Calculated properties

Q: What does r²SCAN+rVV10 give for a sheet of Cl2 Lu2 Pb1 (R-3m, No. 166) (2 layers thick)?
A: The workfunction is 3.36 eV.

Q: What does LAK give for the tin monosulfide(1 1 0) surface (I4/m, No. 87) (t_film = 11.8 Å)?
A: The ionization energy is 5.43 eV.
In the lab, SnS (Pnma) shows an ionisation energy of 4.71 eV (single crystal, 300 K, XPS).

Q: What does HSE06 hybrid DFT give for the As2 Ga3 P1(0 1 0) surface (Cc, No. 9) (t_film = 11.8 Å)?
A: The theoretical VBM–CBM gap is 1.60 eV.

Q: What does HSE06 hybrid DFT give for Co2CuAgAl4 (C222)?
A: The theoretical VBM–CBM gap is 0.00 eV.

Task: estimate the GGA-PBEsol result for the Cu2 O1 Ti3(0 0 1) surface (P4_132, No. 213) (t_film = 10.0 Å).
Answer: surface energy σ 2.30 J m⁻²

Q: What does GGA-PBEsol give for Cl incorporated on the Te sublattice (Cl_{Te}) (5-fold site) in Ge2 Sb1 Te4 (P-1, No. 2) (1 out of 20)?
A: The energy of substitution is -0.92 eV.

Task: estimate the HSE06 hybrid DFT result for a (110) film of Ba1 Ca1 Zn1 (thickness ≈ 11 Å).
Answer: workfunction 2.62 eV

Task: estimate the DFT-LDA result for As incorporated on the O sublattice (As_{O}) (4-fold site) in alpha-zinc orthovanadate (1 out of 16) (remark: doubtful: it includes the strain energy of another functional's geometry).
Answer: energy of substitution 6.17 eV

Q: What does GGA-PBEsol give for Au incorporated on the Pd sublattice (Au_{Pd}) in Ag2 Pd1 Y3 (P4/mmm, No. 123) (1 out of 4)?
A: The density of states within about 0.4 eV of the Fermi energy is 0.763 states/eV per atom.

Task: estimate the r²SCAN+rVV10 result for Cu2 Fe2 Ni2 Pd1 (P-1, No. 2) (remark: doubtful: it includes the strain energy of another functional's geometry).
Answer: E_mix (ref. PdCu4Ni2 and PdFe4Ni2, both P-1) 6.851 meV/atom

Q: What does GGA-PBEsol give for Ba incorporated on the La sublattice (Ba_{La}) (14-fold site) in Al3 Ga1 La3 (P-1, No. 2) (1 out of 12) (remark: doubtful: the cells may differ in a second way, such as a distortion that only some of them made, so their differences needn't come from the stated change)?
A: The density of states within about 0.4 eV of the Fermi energy is 0.747 states/eV per atom.

Task: estimate the GAM result for the (100) surface of LaAg2Al2 (P4/nmm) (13.2 Å film) (remark: doubtful: it includes the strain energy of another functional's geometry).
Answer: surface energy σ 1.05 J m⁻²

Task: estimate the MACE-MPA-0 (machine-learned potential) result for the As1 Ba1 Cu1(1 1 0) surface (I4_1md, No. 109) (t_film = 7.8 Å).
Answer: surface energy σ 0.56 J m⁻²

Task: estimate the BLYP result for the Cu4 Mn1 Se4(0 0 1) surface (I-42m, No. 121) (t_film = 16.7 Å).
Answer: theoretical VBM–CBM gap 0.00 eV

Q: What does r2SCAN meta-GGA give for Fe incorporated on the Si sublattice (Fe_{Si}) in Cr3Si-type trimolybdenum silicide (1 out of 8)?
A: The density of states within about 0.4 eV of the Fermi energy is 0.495 states/eV per atom, the DOS spin polarization near EF is -7.90 %, the M_tot per cell is 3.232 μ_B and the highest spin moment of any atom is 2.929 μ_B.

Task: estimate the GGA-PBEsol result for the Br3 Cl1 Cs2 Hg1(1 0 0) surface (Immm, No. 71) (t_film = 5.4 Å).
Answer: ionization energy 5.59 eV

Task: estimate the DD-RSH-CAM result for Bi incorporated on the Mg sublattice (Bi_{Mg}) in Ba1 H4 Mg1 (Cmcm, No. 63) (1 out of 8).
Answer: theoretical gap between the highest occupied and lowest unoccupied levels 1.686 eV, M_tot per cell 1 μ_B and highest spin moment of any atom 0.350 μ_B

Task: estimate the WC result for Be1 Cd4 Mg1 S3 Te3 (Cm, No. 8).
Answer: heat of formation -0.60 eV/atom

Task: estimate the r2SCAN meta-GGA result for the Au2 La1 Ni1(0 0 1) surface (Cmcm, No. 63) (t_film = 7.5 Å).
Answer: surface energy σ 1.25 J m⁻²

Task: estimate the HISS result for the Pb3 Se4 Sn1(1 1 0) surface (P4/mmm, No. 123) (t_film = 12.1 Å) (remark: doubtful: it includes the strain energy of another functional's geometry).
Answer: surface energy σ 0.13 J m⁻²

Task: estimate the rev-vdW-DF2 result for the Nb1 Ta2 W5(1 0 0) surface (I4/mmm, No. 139) (t_film = 11.3 Å) (remark: doubtful).
Answer: density of states within about 0.2 eV of the Fermi energy 0.658 states/eV per atom

Task: estimate the HSE06 hybrid DFT result for a neutral Sb-on-Sr antisite (site 1 of 2) in Sr8BiSb5 (I-4) (28-atom cell, from the pure elements) (remark: doubtful: it includes the strain energy of another functional's geometry).
Answer: E_f 1.69 eV

Task: estimate the r²SCAN+SOC result for W substituting for Sc in ScCuGa2 (P4/mmm) (1 in 8).
Answer: density of states within about 0.4 eV of the Fermi energy 0.418 states/eV per atom

Task: estimate the HSEsol result for the C1 Cr2 Pd2(10-11) surface (R-3m, No. 166) (t_film = 7.2 Å) (remark: doubtful).
Answer: workfunction 4.49 eV